DFT results

Pb3S2Se (Immm) by PBEsol => energy of formation -0.5 eV/atom